Simulation summary

BaSrZr₂O₆ (space group P4/mmm)
functional: DFT-PBE
remark: doubtful
hole effective mass (harmonic mean over directions): 1.261 m₀

Sn₄SSe₂Te (space group Pm)
functional: rev-vdW-DF2
hole effective mass (harmonic mean over directions): 0.501 m₀

MgZnCd₂Te₄ (space group P4̄m2), (1+1) SL
functional: DFT-PBEsol
hole effective mass (harmonic mean over directions): 0.213 m₀
Voigt–Reuss–Hill shear modulus: 15.20 GPa
Hill-averaged Young's modulus: 40.69 GPa
elastic modulus C11: 66.91 GPa
elastic modulus C12: 23.50 GPa
elastic modulus C13: 35.74 GPa

CsCl-type CsBr (space group Pm-3m)
functional: DFT-PBEsol
remark: doubtful
hole effective mass (harmonic mean over directions): 1.007 m₀

Mg₂Zn₂S₃Te (space group Pmm2)
functional: PBE+D3(BJ)
hole effective mass (harmonic mean over directions): 0.586 m₀

MgCdZn₂O₄ (space group P3m1), (1+1) SL
functional: DFT-PBE
hole effective mass (harmonic mean over directions): 0.530 m₀

Cd₂ZnHgS₂Se₂ (space group R3m), (1+1) SL
functional: AM05
remark: doubtful: the gap is so narrow that the bands may be inverted
hole effective mass (harmonic mean over directions): 0.136 m₀

Li₄TeSeO₆ (space group P1), (1+1) SL
functional: DFT-PBE
remark: doubtful
hole effective mass (harmonic mean over directions): 2.496 m₀

SiGeO₄ (space group Pmma), (2+2) SL
functional: DFT-PBEsol
remark: doubtful
hole effective mass (harmonic mean over directions): 2.009 m₀

Na₂BiSbS₃Te (space group Cm), (2+2) SL
functional: DFT-PBE
hole effective mass (harmonic mean over directions): 1.353 m₀

SrSe2 (space group I4/mmm)
functional: GLLB-SC
hole effective mass (harmonic mean over directions): 0.844 m₀

ScInGa₂O₆ (space group P6̄m2), (2+2) SL
functional: DFT (LDA)
hole effective mass (harmonic mean over directions): 2.671 m₀